Relaxed structures from a DFT study of the reaction O-AlEt2* + N2O → O-AlEt(OEt)* + N2 (oxidant's insertion; following O-H* + AlEt3 → O-AlEt2* + C2H6; the grafted Al is bonded to one O and one OH of the surface) on α-cristobalite SiO2(101) with 4.9 single silanols per nm²

They can include metastable forms, forms that only their symmetry keeps from distorting, and reference structures, such as a clean host or a free molecule. Many lattices were held, and may come from another functional. Learned potentials proposed many of the starting structures, and made any amorphous part.

A slab (1 Al, 4 C, 25 H, 2 N, 65 O and 32 Si atoms), relaxed in r2SCAN+rVV10 with the first 40 atoms held:
129
Lattice="12.8567 0 0 -2.0524 12.6918 0 0 0 25" pbc="T T F"
H 7.08 2.814 6
H 3.353 5.987 6
H -0.375 9.16 6
H 8.755 12.333 6
H 1.73 0.184 6.474
H 10.859 3.357 6.474
H 7.132 6.53 6.474
H 3.405 9.703 6.474
O 5.86 1.102 7.332
O 2.133 4.275 7.332
O 11.262 7.448 7.332
O 7.535 10.621 7.332
Si 6.589 2.542 7.355
Si 2.862 5.715 7.355
Si -0.866 8.888 7.355
Si 8.264 12.061 7.355
Si 2.254 0.294 7.843
O 9.266 0.518 7.774
Si 11.383 3.467 7.843
O 5.539 3.691 7.774
Si 7.656 6.64 7.843
O 1.812 6.864 7.774
Si 3.929 9.813 7.843
O 10.942 10.037 7.774
O 0 2.816 7.898
O 9.129 5.989 7.898
O 5.402 9.162 7.898
O 1.675 12.335 7.898
Si 5.232 0.017 8.345
O 2.383 1.84 8.29
Si 1.505 3.19 8.345
O 11.512 5.013 8.29
Si 10.634 6.363 8.345
O 7.785 8.186 8.29
Si 6.907 9.536 8.345
O 4.058 11.358 8.29
O 7.806 2.577 8.414
O 4.078 5.75 8.414
O 0.351 8.923 8.414
O 9.48 12.096 8.414
Si 9.107 1.717 8.858
O 10.408 2.675 8.869
Si 5.379 4.894 8.857
O 6.683 5.848 8.867
Si 1.65 8.066 8.854
O 2.955 9.02 8.865
Si 10.784 11.237 8.855
O -0.777 12.2 8.864
O 5.213 0.67 9.823
O 1.501 3.84 9.818
O 10.636 6.998 9.828
O 6.96 10.189 9.813
O 10.617 10.644 10.347
O 8.92 1.139 10.363
O 5.188 4.35 10.37
O 1.454 7.495 10.351
O 5.448 8.515 11.169
Si 6.245 9.923 11.222
Si 4.521 0.446 11.264
O 0.019 2.213 11.265
Si 0.809 3.628 11.255
O 9.186 5.339 11.267
Si 9.953 6.769 11.268
O 1.668 11.737 11.252
O 5.207 11.133 11.505
O 3.554 1.684 11.631
O -0.198 4.851 11.572
O 8.92 7.972 11.586
Si 9.373 1.343 11.909
Si 5.638 4.573 11.913
Si 1.906 7.746 11.889
Si 11.063 10.876 11.893
O 10.845 0.763 12.2
O 7.102 3.962 12.188
O 3.38 7.134 12.151
O 2.036 9.31 12.24
O -0.334 10.28 12.212
O -1.692 12.455 12.219
O 9.442 2.904 12.298
O 5.753 6.141 12.299
O 5.729 0.446 12.358
Si 12.402 1.141 12.398
O 1.975 3.675 12.372
Si 8.657 4.311 12.413
O 11.108 6.821 12.402
Si 4.925 7.523 12.351
O 7.364 9.958 12.386
Si 1.218 10.701 12.443
Si 4.978 12.247 12.641
Si -0.418 5.962 12.737
Si 8.702 9.104 12.731
O 8.315 0.506 12.832
Si 3.29 2.82 12.763
O 0.852 6.958 12.833
O 9.963 10.105 12.798
O 4.574 3.801 12.856
O 5.174 8.314 13.766
O 1.576 11.369 13.842
O -0.175 1.78 13.87
O 8.912 4.985 13.873
H 4.875 10.441 14.032
O 4.571 11.371 14.017
H 0.758 1.818 14.142
H 6.066 8.223 14.138
O 2.854 2.17 14.183
H 9.828 4.96 14.188
O -0.77 5.232 14.15
O 8.337 8.398 14.152
H -0.304 4.418 14.372
H 8.777 7.57 14.374
H 3.463 1.608 14.681
H 5.401 1.406 14.905
Al 2.86 11.547 15.037
N -1.486 11.062 15.304
H 3.345 9.117 15.569
C 5.23 0.683 15.719
N -0.784 11.837 15.725
H 7.371 0.401 16.108
H 0.871 9.394 16.06
C 2.983 9.958 16.178
O -0.048 12.647 16.175
H 4.376 1.064 16.297
C 6.466 0.716 16.638
C 1.644 9.557 16.819
H 6.661 1.716 17.038
H 3.742 10.088 16.961
H 1.717 8.632 17.402
H 6.347 0.042 17.492
H 1.272 10.333 17.499

A slab (1 Al, 4 C, 25 H, 2 N, 65 O and 32 Si atoms), relaxed in r2SCAN+rVV10 with the first 40 atoms held:
129
Lattice="12.8567 0 0 -2.0524 12.6918 0 0 0 25" pbc="T T F"
H 7.08 2.814 6
H 3.353 5.987 6
H -0.375 9.16 6
H 8.755 12.333 6
H 1.73 0.184 6.474
H 10.859 3.357 6.474
H 7.132 6.53 6.474
H 3.405 9.703 6.474
O 5.86 1.102 7.332
O 2.133 4.275 7.332
O 11.262 7.448 7.332
O 7.535 10.621 7.332
Si 6.589 2.542 7.355
Si 2.862 5.715 7.355
Si -0.866 8.888 7.355
Si 8.264 12.061 7.355
Si 2.254 0.294 7.843
O 9.266 0.518 7.774
Si 11.383 3.467 7.843
O 5.539 3.691 7.774
Si 7.656 6.64 7.843
O 1.812 6.864 7.774
Si 3.929 9.813 7.843
O 10.942 10.037 7.774
O 0 2.816 7.898
O 9.129 5.989 7.898
O 5.402 9.162 7.898
O 1.675 12.335 7.898
Si 5.232 0.017 8.345
O 2.383 1.84 8.29
Si 1.505 3.19 8.345
O 11.512 5.013 8.29
Si 10.634 6.363 8.345
O 7.785 8.186 8.29
Si 6.907 9.536 8.345
O 4.058 11.358 8.29
O 7.806 2.577 8.414
O 4.078 5.75 8.414
O 0.351 8.923 8.414
O 9.48 12.096 8.414
Si 9.108 1.72 8.855
O 10.407 2.677 8.869
Si 5.378 4.894 8.857
O 6.682 5.849 8.866
Si 1.651 8.064 8.852
O 2.954 9.021 8.866
Si 10.783 11.236 8.856
O -0.776 12.197 8.865
O 5.218 0.676 9.818
O 1.513 3.844 9.818
O 10.64 7.002 9.827
O 6.936 10.189 9.82
O 1.458 7.467 10.34
O 10.606 10.646 10.35
O 8.928 1.144 10.362
O 5.192 4.344 10.367
O 0.023 2.22 11.246
O 5.45 8.526 11.207
Si 6.248 9.932 11.246
Si 4.513 0.469 11.255
Si 0.824 3.63 11.256
O 9.163 5.368 11.264
Si 9.957 6.783 11.267
O 1.675 11.751 11.257
O 3.545 1.706 11.602
O -0.188 4.853 11.566
O 8.944 8.001 11.587
O 5.213 11.14 11.565
Si 9.392 1.371 11.9
Si 5.634 4.565 11.913
Si 1.912 7.729 11.873
Si 11.069 10.889 11.889
O 10.856 0.782 12.204
O 7.102 3.953 12.191
O 3.383 7.121 12.154
O 2.042 9.3 12.182
O -0.33 10.278 12.189
O -1.681 12.468 12.198
O 5.728 0.485 12.343
O 9.463 2.935 12.276
O 5.761 6.135 12.292
Si 12.419 1.155 12.389
O 1.974 3.669 12.388
Si 8.653 4.326 12.405
O 11.108 6.813 12.405
Si 4.926 7.511 12.37
O 7.383 9.975 12.396
Si 1.224 10.683 12.416
Si 4.982 12.307 12.644
Si -0.413 5.958 12.734
Si 8.723 9.123 12.739
O 8.323 0.556 12.831
Si 3.289 2.805 12.783
O 0.851 6.963 12.83
O 9.981 10.129 12.824
O 4.571 3.8 12.855
O 5.167 8.268 13.804
O 1.587 11.29 13.837
O -0.148 1.805 13.851
O 8.909 4.991 13.871
H 0.783 1.795 14.136
O -0.759 5.222 14.146
O 4.562 11.519 14.078
O 2.918 2.113 14.185
H 9.829 4.97 14.177
H 6.066 8.187 14.16
O 8.368 8.405 14.159
H 4.913 10.615 14.176
H -0.301 4.399 14.35
H 8.782 7.555 14.346
H 3.594 1.506 14.628
H 6.398 1.851 14.777
Al 2.818 11.658 14.999
O 4.769 0.679 15.282
N -1.207 11.697 15.306
C 5.772 1.617 15.653
H 5.268 2.55 15.933
H 3.565 9.444 15.932
N -0.794 12.161 16.212
H 1.054 9.472 16.314
C 3.07 10.316 16.39
H 7.197 0.232 16.519
C 6.636 1.13 16.797
H 7.359 1.901 17.076
C 1.767 9.848 17.055
H 3.77 10.673 17.157
H 1.271 10.666 17.587
H 6.024 0.895 17.671
H 1.934 9.046 17.782

A slab (1 Al, 4 C, 25 H, 2 N, 65 O and 32 Si atoms), relaxed in r2SCAN+rVV10 with the first 40 atoms held:
129
Lattice="12.8567 0 0 -2.0524 12.6918 0 0 0 25" pbc="T T F"
H 7.08 2.814 6
H 3.353 5.987 6
H -0.375 9.16 6
H 8.755 12.333 6
H 1.73 0.184 6.474
H 10.859 3.357 6.474
H 7.132 6.53 6.474
H 3.405 9.703 6.474
O 5.86 1.102 7.332
O 2.133 4.275 7.332
O 11.262 7.448 7.332
O 7.535 10.621 7.332
Si 6.589 2.542 7.355
Si 2.862 5.715 7.355
Si -0.866 8.888 7.355
Si 8.264 12.061 7.355
Si 2.254 0.295 7.843
O 9.267 0.518 7.774
Si 11.383 3.467 7.843
O 5.539 3.691 7.774
Si 7.656 6.64 7.843
O 1.812 6.864 7.774
Si 3.929 9.813 7.843
O 10.941 10.037 7.774
O 0 2.816 7.898
O 9.129 5.989 7.898
O 5.402 9.162 7.898
O 1.675 12.335 7.898
Si 5.232 0.017 8.345
O 2.383 1.84 8.29
Si 1.505 3.19 8.345
O 11.512 5.013 8.29
Si 10.634 6.363 8.345
O 7.785 8.186 8.29
Si 6.907 9.536 8.345
O 4.058 11.358 8.29
O 7.806 2.577 8.414
O 4.078 5.75 8.414
O 0.351 8.923 8.414
O 9.481 12.096 8.414
Si 9.104 1.718 8.856
O 10.407 2.672 8.868
Si 5.379 4.895 8.856
O 6.682 5.849 8.865
Si 1.651 8.064 8.853
O 2.954 9.021 8.864
Si 10.783 11.238 8.856
O -0.776 12.198 8.863
O 5.219 0.67 9.824
O 1.505 3.835 9.82
O 10.64 7 9.827
O 6.962 10.191 9.812
O 1.461 7.471 10.342
O 8.899 1.139 10.357
O 5.193 4.351 10.368
O 10.61 10.665 10.357
O 5.46 8.51 11.164
Si 6.254 9.92 11.223
O 1.67 11.737 11.243
Si 4.525 0.445 11.265
O 0.037 2.191 11.258
Si 0.821 3.612 11.259
O 9.199 5.334 11.262
Si 9.967 6.763 11.271
O 5.212 11.124 11.513
O 3.562 1.684 11.633
O -0.197 4.827 11.576
O 8.939 7.968 11.598
Si 9.367 1.336 11.898
Si 5.648 4.573 11.91
Si 1.915 7.728 11.878
Si 11.065 10.879 11.9
O 10.842 0.745 12.147
O 3.394 7.129 12.147
O 7.113 3.959 12.178
O 2.039 9.299 12.195
O -0.33 10.279 12.199
O 9.45 2.896 12.295
O 5.77 6.141 12.297
Si 4.938 7.52 12.348
O -1.693 12.45 12.276
O 5.729 0.436 12.366
Si 12.389 1.138 12.393
O 1.984 3.665 12.376
Si 8.669 4.305 12.408
O 11.125 6.809 12.401
O 7.379 9.956 12.382
Si 1.227 10.687 12.422
Si 4.98 12.24 12.648
Si -0.406 5.942 12.738
Si 8.713 9.102 12.738
O 8.319 0.499 12.832
Si 3.303 2.818 12.771
O 0.865 6.938 12.823
O 9.975 10.104 12.818
O 4.585 3.804 12.852
O 5.192 8.318 13.761
O 1.594 11.333 13.827
O -0.251 1.815 13.857
O 8.923 4.982 13.866
H 4.902 10.439 14.045
O 4.576 11.362 14.026
H 6.083 8.219 14.134
O 2.901 2.172 14.198
H 9.838 4.954 14.186
O -0.755 5.212 14.152
O 8.338 8.404 14.161
H 0.623 1.691 14.256
H -0.323 4.371 14.344
H 8.786 7.585 14.398
H 3.525 1.611 14.678
H 2.808 8.247 14.837
H 5.395 1.361 15.042
Al 2.857 11.49 15.039
H 1.244 8.82 15.397
N -1.133 10.407 15.454
N -0.847 11.49 15.579
C 2.279 8.644 15.708
O -0.545 12.627 15.716
C 5.165 0.599 15.803
C 2.944 9.928 16.227
H 7.269 0.315 16.345
H 4.259 0.944 16.325
H 2.259 7.846 16.458
H 3.983 9.714 16.518
C 6.321 0.588 16.821
H 2.463 10.225 17.172
H 6.471 1.562 17.298
H 4.093 12.551 17.618

A slab (1 Al, 4 C, 25 H, 2 N, 65 O and 32 Si atoms), relaxed in r2SCAN+rVV10 with the first 40 atoms held:
129
Lattice="12.8567 0 0 -2.0524 12.6918 0 0 0 25" pbc="T T F"
H 7.08 2.814 6
H 3.353 5.987 6
H -0.375 9.16 6
H 8.755 12.333 6
H 1.73 0.184 6.474
H 10.859 3.357 6.474
H 7.132 6.53 6.474
H 3.405 9.703 6.474
O 5.86 1.102 7.332
O 2.133 4.275 7.332
O 11.262 7.448 7.332
O 7.535 10.621 7.332
Si 6.589 2.542 7.355
Si 2.862 5.715 7.355
Si -0.866 8.888 7.355
Si 8.264 12.061 7.355
Si 2.254 0.295 7.843
O 9.267 0.518 7.774
Si 11.383 3.467 7.843
O 5.539 3.691 7.774
Si 7.656 6.64 7.843
O 1.812 6.864 7.774
Si 3.929 9.813 7.843
O 10.941 10.037 7.774
O 0 2.816 7.898
O 9.129 5.989 7.898
O 5.402 9.162 7.898
O 1.675 12.335 7.898
Si 5.232 0.017 8.345
O 2.383 1.84 8.29
Si 1.505 3.19 8.345
O 11.512 5.013 8.29
Si 10.634 6.363 8.345
O 7.785 8.186 8.29
Si 6.907 9.536 8.345
O 4.058 11.358 8.29
O 7.806 2.577 8.414
O 4.078 5.75 8.414
O 0.351 8.923 8.414
O 9.481 12.096 8.414
Si 9.105 1.718 8.857
O 10.407 2.674 8.867
Si 5.379 4.895 8.855
O 6.682 5.848 8.865
Si 1.65 8.066 8.853
O 2.955 9.02 8.864
Si 10.784 11.236 8.857
O -0.777 12.2 8.862
O 5.214 0.664 9.825
O 1.51 3.84 9.82
O 10.64 7.003 9.825
O 6.958 10.189 9.813
O 1.455 7.481 10.345
O 8.906 1.147 10.362
O 5.189 4.353 10.368
O 10.623 10.645 10.352
O 0.001 2.216 11.235
O 5.435 8.532 11.173
Si 6.242 9.935 11.224
Si 4.518 0.454 11.266
Si 0.806 3.623 11.25
O 9.176 5.351 11.253
Si 9.953 6.776 11.262
O 1.654 11.752 11.27
O 5.212 11.152 11.504
O 3.559 1.703 11.616
O -0.197 4.851 11.564
O 8.927 7.985 11.58
Si 9.36 1.357 11.906
Si 5.633 4.588 11.91
Si 1.901 7.745 11.882
Si 11.059 10.889 11.9
O 10.83 0.77 12.183
O 7.096 3.975 12.192
O 3.375 7.14 12.156
O 2.025 9.314 12.206
O -0.341 10.297 12.239
O -1.703 12.472 12.207
O 9.437 2.92 12.293
O 5.753 6.157 12.29
O 5.721 0.454 12.366
Si 12.385 1.154 12.377
O 1.956 3.647 12.387
Si 8.652 4.327 12.406
O 11.105 6.817 12.399
Si 4.919 7.535 12.354
O 7.363 9.963 12.387
Si 1.218 10.703 12.453
Si 4.974 12.258 12.647
Si -0.42 5.957 12.731
Si 8.703 9.11 12.73
O 8.305 0.526 12.836
Si 3.294 2.822 12.763
O 0.845 6.959 12.826
O 9.959 10.117 12.809
O 4.562 3.824 12.851
O -0.204 1.827 13.837
O 5.172 8.322 13.772
O 8.913 5.016 13.859
O 1.599 11.336 13.862
H 4.902 10.455 14.042
O 4.578 11.378 14.02
O -0.768 5.218 14.141
H 6.064 8.229 14.141
O 8.345 8.388 14.147
H 0.711 1.786 14.154
O 2.915 2.15 14.191
H 9.829 4.983 14.177
H -0.34 4.374 14.327
H 8.737 7.525 14.323
H 3.596 1.673 14.687
H 2.622 8.297 14.829
H 5.468 1.36 14.988
Al 2.869 11.505 15.072
N -1.451 11.512 15.216
H 1.187 8.945 15.608
C 5.233 0.631 15.781
C 2.242 8.698 15.773
N -0.56 11.626 15.895
C 3.05 9.923 16.224
H 7.34 0.29 16.275
H 4.355 1.02 16.318
H 4.105 9.636 16.349
H 2.271 7.878 16.5
O 0.374 11.748 16.613
C 6.418 0.617 16.766
H 6.617 1.602 17.201
H 2.729 10.217 17.234
H 4.184 12.617 17.595

A slab (1 Al, 4 C, 25 H, 2 N, 65 O and 32 Si atoms), relaxed in r2SCAN+rVV10 with the first 40 atoms held:
129
Lattice="12.8567 0 0 -2.0524 12.6918 0 0 0 25" pbc="T T F"
H 7.08 2.814 6
H 3.353 5.987 6
H -0.375 9.16 6
H 8.755 12.333 6
H 1.73 0.184 6.474
H 10.859 3.357 6.474
H 7.132 6.53 6.474
H 3.405 9.703 6.474
O 5.86 1.102 7.332
O 2.133 4.275 7.332
O 11.262 7.448 7.332
O 7.535 10.621 7.332
Si 6.589 2.542 7.355
Si 2.862 5.715 7.355
Si -0.866 8.888 7.355
Si 8.264 12.061 7.355
Si 2.254 0.295 7.843
O 9.267 0.518 7.774
Si 11.383 3.467 7.843
O 5.539 3.691 7.774
Si 7.656 6.64 7.843
O 1.812 6.864 7.774
Si 3.929 9.813 7.843
O 10.941 10.037 7.774
O 0 2.816 7.898
O 9.129 5.989 7.898
O 5.402 9.162 7.898
O 1.675 12.335 7.898
Si 5.232 0.017 8.345
O 2.383 1.84 8.29
Si 1.505 3.19 8.345
O 11.512 5.013 8.29
Si 10.634 6.363 8.345
O 7.785 8.186 8.29
Si 6.907 9.536 8.345
O 4.058 11.358 8.29
O 7.806 2.577 8.414
O 4.078 5.75 8.414
O 0.351 8.923 8.414
O 9.481 12.096 8.414
Si 9.099 1.718 8.851
O 10.408 2.667 8.869
Si 5.38 4.895 8.853
O 6.683 5.85 8.864
Si 1.65 8.065 8.854
O 2.955 9.02 8.865
Si 10.783 11.238 8.861
O -0.775 12.199 8.864
O 5.213 0.652 9.832
O 1.533 3.822 9.827
O 10.649 6.997 9.828
O 6.976 10.193 9.81
O 8.836 1.145 10.342
O 1.457 7.481 10.348
O 5.206 4.344 10.361
O 10.622 10.68 10.372
O 5.466 8.51 11.146
O 0.018 2.196 11.228
Si 6.264 9.917 11.217
Si 4.533 0.439 11.281
Si 0.843 3.593 11.263
O 9.224 5.317 11.261
Si 9.988 6.75 11.275
O 1.678 11.731 11.293
O 5.224 11.122 11.504
O 3.578 1.682 11.646
O -0.164 4.822 11.565
O 8.958 7.953 11.606
Si 9.348 1.318 11.867
Si 5.666 4.574 11.898
Si 1.919 7.723 11.884
Si 11.063 10.896 11.922
O 10.82 0.689 12.01
O 3.404 7.127 12.131
O 7.129 3.955 12.174
O 2.027 9.288 12.233
O -0.334 10.302 12.245
Si 12.337 1.143 12.338
O 9.463 2.871 12.288
O 5.792 6.144 12.275
Si 4.949 7.516 12.328
O -1.718 12.468 12.306
O 5.744 0.431 12.375
O 1.98 3.608 12.409
Si 8.688 4.286 12.402
O 11.147 6.791 12.403
O 7.386 9.939 12.38
Si 1.229 10.684 12.472
Si 4.99 12.226 12.649
Si -0.384 5.919 12.738
Si 8.722 9.089 12.74
O 8.328 0.487 12.835
Si 3.331 2.808 12.797
O 4.594 3.824 12.84
O 0.882 6.922 12.836
O 9.977 10.1 12.833
O 5.204 8.309 13.741
O 12.459 1.913 13.768
O 8.948 4.961 13.862
O 1.604 11.3 13.891
H 4.924 10.412 14.024
O 4.601 11.336 14.016
O -0.726 5.159 14.138
H 6.088 8.201 14.126
H 9.866 4.935 14.173
O 8.356 8.38 14.162
O 3.054 2.169 14.253
H -0.358 4.272 14.253
H 8.75 7.52 14.348
H -0.067 1.38 14.502
H 3.794 1.783 14.738
H 5.526 1.239 15.037
Al 2.895 11.417 15.082
H 3.336 8.949 15.391
N -1.407 12.47 15.489
C 5.271 0.523 15.837
C 3.245 9.778 16.109
N -0.506 12.119 16.067
H 7.365 0.143 16.342
H 4.393 0.931 16.359
H 4.254 9.877 16.541
O 0.423 11.745 16.685
C 6.449 0.498 16.827
H 1.278 9.144 16.82
H 6.67 1.484 17.248
C 2.275 9.356 17.219
H 2.609 8.451 17.738
H 4.198 12.513 17.663
H 2.153 10.137 17.975

A slab (1 Al, 4 C, 25 H, 2 N, 65 O and 32 Si atoms), relaxed in r2SCAN+rVV10 with the first 40 atoms held:
129
Lattice="12.8567 0 0 -2.0524 12.6918 0 0 0 25" pbc="T T F"
H 7.08 2.814 6
H 3.353 5.987 6
H -0.375 9.16 6
H 8.755 12.333 6
H 1.73 0.184 6.474
H 10.859 3.357 6.474
H 7.132 6.53 6.474
H 3.405 9.703 6.474
O 5.86 1.102 7.332
O 2.133 4.275 7.332
O 11.262 7.448 7.332
O 7.535 10.621 7.332
Si 6.589 2.542 7.355
Si 2.862 5.715 7.355
Si -0.866 8.888 7.355
Si 8.264 12.061 7.355
Si 2.254 0.294 7.843
O 9.266 0.518 7.774
Si 11.383 3.467 7.843
O 5.539 3.691 7.774
Si 7.656 6.64 7.843
O 1.812 6.864 7.774
Si 3.929 9.813 7.843
O 10.942 10.037 7.774
O 0 2.816 7.898
O 9.129 5.989 7.898
O 5.402 9.162 7.898
O 1.675 12.335 7.898
Si 5.232 0.017 8.345
O 2.383 1.84 8.29
Si 1.505 3.19 8.345
O 11.512 5.013 8.29
Si 10.634 6.363 8.345
O 7.785 8.186 8.29
Si 6.907 9.536 8.345
O 4.058 11.358 8.29
O 7.806 2.577 8.414
O 4.078 5.75 8.414
O 0.351 8.923 8.414
O 9.48 12.096 8.414
Si 9.104 1.717 8.857
O 10.408 2.672 8.869
Si 5.379 4.895 8.856
O 6.682 5.85 8.866
Si 1.651 8.065 8.853
O 2.955 9.021 8.865
Si 10.783 11.238 8.856
O -0.776 12.199 8.864
O 5.218 0.667 9.825
O 1.507 3.835 9.82
O 10.641 7 9.827
O 6.964 10.191 9.812
O 1.461 7.472 10.342
O 8.897 1.141 10.358
O 5.195 4.354 10.369
O 10.61 10.666 10.358
O 5.458 8.514 11.166
Si 6.254 9.923 11.223
Si 4.523 0.447 11.267
O 0.032 2.198 11.26
Si 0.82 3.616 11.258
O 9.197 5.338 11.264
Si 9.967 6.766 11.27
O 1.664 11.742 11.251
O 5.214 11.128 11.512
O 3.564 1.689 11.634
O -0.194 4.835 11.572
O 8.941 7.973 11.594
Si 9.365 1.339 11.899
Si 5.648 4.578 11.911
Si 1.914 7.732 11.878
Si 11.063 10.883 11.902
O 10.839 0.748 12.149
O 7.112 3.965 12.185
O 3.392 7.133 12.151
O 2.036 9.303 12.193
O -0.334 10.281 12.207
O 9.448 2.899 12.296
O 5.769 6.146 12.299
O -1.695 12.454 12.273
O 5.727 0.436 12.368
Si 12.387 1.142 12.393
O 1.983 3.667 12.376
Si 8.668 4.309 12.411
O 11.123 6.812 12.401
Si 4.936 7.525 12.35
O 7.378 9.957 12.384
Si 1.224 10.689 12.428
Si 4.98 12.242 12.648
Si -0.407 5.947 12.738
Si 8.713 9.103 12.738
O 8.316 0.503 12.834
Si 3.303 2.822 12.773
O 0.863 6.944 12.825
O 9.972 10.109 12.82
O 4.583 3.81 12.852
O 5.189 8.324 13.763
O 1.594 11.326 13.836
O -0.255 1.814 13.859
O 8.926 4.986 13.869
H 4.903 10.436 14.04
O 4.579 11.36 14.026
O -0.758 5.211 14.148
H 6.08 8.225 14.135
O 2.904 2.18 14.202
H 9.843 4.963 14.183
O 8.34 8.397 14.158
H 0.619 1.687 14.26
H -0.328 4.369 14.339
H 8.77 7.563 14.377
H 3.531 1.629 14.687
H 2.783 8.242 14.853
H 5.393 1.352 15.038
Al 2.863 11.483 15.043
H 1.233 8.832 15.436
N -1.161 10.434 15.503
N -0.863 11.517 15.605
C 2.271 8.647 15.731
O -0.547 12.653 15.714
C 5.163 0.593 15.803
C 2.957 9.926 16.235
H 7.266 0.32 16.35
H 4.253 0.935 16.321
H 2.256 7.852 16.484
H 3.999 9.703 16.508
C 6.317 0.591 16.823
H 2.496 10.231 17.188
H 6.462 1.567 17.298
H 4.089 12.555 17.622

A slab (1 Al, 4 C, 25 H, 64 O and 32 Si atoms), relaxed in r2SCAN+rVV10 with the first 40 atoms held:
126
Lattice="12.8567 0 0 -2.0524 12.6918 0 0 0 25" pbc="T T F"
H 7.08 2.814 6
H 3.353 5.987 6
H -0.375 9.16 6
H 8.755 12.333 6
H 1.73 0.184 6.474
H 10.859 3.357 6.474
H 7.132 6.53 6.474
H 3.405 9.703 6.474
O 5.86 1.102 7.332
O 2.133 4.275 7.332
O 11.262 7.448 7.332
O 7.535 10.621 7.332
Si 6.589 2.542 7.355
Si 2.862 5.715 7.355
Si -0.866 8.888 7.355
Si 8.264 12.061 7.355
Si 2.254 0.294 7.843
O 9.266 0.518 7.774
Si 11.383 3.467 7.843
O 5.539 3.691 7.774
Si 7.656 6.64 7.843
O 1.812 6.864 7.774
Si 3.929 9.813 7.843
O 10.942 10.037 7.774
O 0 2.816 7.898
O 9.129 5.989 7.898
O 5.402 9.162 7.898
O 1.675 12.335 7.898
Si 5.232 0.017 8.345
O 2.383 1.84 8.29
Si 1.505 3.19 8.345
O 11.512 5.013 8.29
Si 10.634 6.363 8.345
O 7.785 8.186 8.29
Si 6.907 9.536 8.345
O 4.058 11.358 8.29
O 7.806 2.577 8.414
O 4.078 5.75 8.414
O 0.351 8.923 8.414
O 9.48 12.096 8.414
Si 9.105 1.718 8.857
O 10.408 2.674 8.868
Si 5.379 4.895 8.855
O 6.682 5.849 8.866
Si 1.651 8.065 8.853
O 2.955 9.021 8.865
Si 10.783 11.237 8.856
O -0.776 12.198 8.864
O 5.223 0.669 9.825
O 1.51 3.84 9.819
O 10.642 7.002 9.826
O 6.956 10.193 9.813
O 1.46 7.475 10.343
O 8.909 1.142 10.36
O 5.192 4.345 10.365
O 10.608 10.653 10.353
O 0.02 2.21 11.248
O 5.458 8.522 11.176
Si 6.255 9.93 11.23
O 1.672 11.739 11.244
Si 4.526 0.447 11.264
Si 0.817 3.622 11.254
O 9.188 5.352 11.266
Si 9.966 6.777 11.27
O 5.217 11.137 11.529
O 3.56 1.687 11.625
O -0.189 4.846 11.571
O 8.946 7.989 11.591
Si 9.372 1.352 11.902
Si 5.647 4.573 11.905
Si 1.918 7.735 11.878
Si 11.068 10.886 11.894
O 3.394 7.129 12.145
O 10.842 0.76 12.173
O 7.111 3.959 12.18
O 2.042 9.303 12.204
O -0.329 10.281 12.196
O -1.688 12.463 12.227
O 9.456 2.914 12.287
O 5.77 6.141 12.285
O 5.724 0.447 12.371
Si 12.396 1.146 12.385
O 1.976 3.658 12.379
Si 8.664 4.317 12.408
O 11.124 6.82 12.4
Si 4.938 7.52 12.351
O 7.383 9.967 12.386
Si 1.226 10.691 12.425
Si -0.405 5.957 12.737
Si 8.72 9.115 12.739
Si 4.982 12.26 12.656
O 8.315 0.526 12.836
Si 3.302 2.818 12.764
O 4.581 3.807 12.849
O 0.867 6.952 12.83
O 9.981 10.12 12.825
O -0.209 1.81 13.85
O 5.191 8.296 13.772
O 1.597 11.335 13.828
O 8.914 4.989 13.87
O 4.589 11.401 14.049
O -0.758 5.226 14.149
H 6.079 8.194 14.147
H 4.933 10.487 14.083
H 0.702 1.767 14.177
O 2.906 2.166 14.194
H 9.828 4.961 14.19
O 8.353 8.402 14.157
H -0.316 4.394 14.354
H 8.781 7.565 14.369
H 3.555 1.648 14.69
Al 2.85 11.444 15.048
H 5.339 1.297 15.162
H 3.226 8.95 15.477
C 5.054 0.525 15.896
C 3.042 9.818 16.125
H 4.093 0.844 16.331
H 0.908 9.409 16.376
H 7.094 0.24 16.637
H 3.931 9.886 16.769
C 6.109 0.53 17.017
C 1.803 9.545 16.993
H 6.221 1.51 17.49
H 1.907 8.645 17.609
H 1.592 10.375 17.678
H 3.799 12.507 17.805
